β-gallium oxide, calcium–iron complex (Ca(Ga)–Fe(Ga)), charge +1, spin 3/2, on the Ga site with 6 O at a mean 2.00 Å and the Ga site with 6 O at a mean 2.00 Å, about C1 symmetry, nucleus: O with 1 Fe at 1.91 Å, 2 Ga at 1.91 to 2.08 Å and 1 Ca at 2.35 Å, 1.91 Å from the atom with the most spin by r2SCAN on HSE06 geometries (remark: the ground state is unsure) -> quadrupolar coupling constant χ of oxygen-17 -5.81 MHz, spin-up minus spin-down electron count in the atom's Voronoi cell 0.048 electrons
alpha-quartz silica (space group P3_221), gallium–lithium complex (Ga(Si)–Li(i)), charge +1, spin 1/2, about C1 symmetry, nucleus: O with 2 Si at 1.59 to 1.64 Å, 2.52 Å from the atom with the most spin by r2SCAN on HSE06 geometries (remark: HSE06, which gave the structure, may spread the hole too far) -> quadrupolar coupling constant χ of oxygen-17 -4.30 MHz, spin-up minus spin-down electron count in the atom's Voronoi cell 0.097 electrons
hafnium oxide (space group Pca2_1), indium substitutional on hafnium (In(Hf)), charge 0, spin 1/2, about C1 symmetry, nucleus: O with 2 Hf at 2.04 to 2.14 Å, 1 O at 2.32 Å and 1 In at 2.47 Å, with the most spin by r2SCAN on HSE06 geometries (remark: a lower, rearranged state exists; the electron may be partly the host's own) -> quadrupolar coupling constant χ of oxygen-17 -8.40 MHz, spin-up minus spin-down electron count in the atom's Voronoi cell 0.485 electrons
alpha-alumina, vanadium substitutional on aluminum, charge 0, spin 1, about C3 symmetry, nucleus: O with 3 Al at 1.85 to 1.99 Å and 1 V at 2.03 Å, 2.03 Å from the atom with the most spin, mean of 3 alike by r2SCAN on HSE06 geometries -> quadrupolar coupling constant χ of oxygen-17 2.35 MHz, spin-up minus spin-down electron count in the atom's Voronoi cell 0.016 electrons
monoclinic ZrO2 (space group P21/c), Cr on Zr's site, charge -1, spin 3/2, about C1 symmetry, nucleus: O with 1 Cr at 2.09 Å and 3 Zr at 2.15 to 2.26 Å, 2.09 Å from the atom with the most spin by r2SCAN on HSE06 geometries -> quadrupolar coupling constant χ of oxygen-17 -1.91 MHz, spin-up minus spin-down electron count in the atom's Voronoi cell 0.010 electrons
ordered Hf0.5Zr0.5O2 (space group Pc), tungsten substitutional on hafnium (W(Hf)), polar orthorhombic phase, Hf and Zr in alternate (001) planes, charge -1, spin 3/2, about C1 symmetry, nucleus: O with 1 Hf at 2.03 Å and 2 Zr at 2.03 to 2.14 Å, 2.8 Å from the atom with the most spin by DD-PBE0 on HSE06 geometries (remark: the sign means little, as η is near 1) -> quadrupolar coupling constant χ of oxygen-17 0.79 MHz
C-type yttrium oxide, hafnium–vacancy complex (Hf(Y)–Vac(O)), charge 0, spin 1/2, on the Y site with 6 O at a mean 2.28 Å, about C1 symmetry, nucleus: O with 4 Y at 2.22 to 2.29 Å, 4.28 Å from the atom with the most spin by r2SCAN on HSE06 geometries -> quadrupolar coupling constant χ of oxygen-17 -0.86 MHz, spin-up minus spin-down electron count in the atom's Voronoi cell 0.052 electrons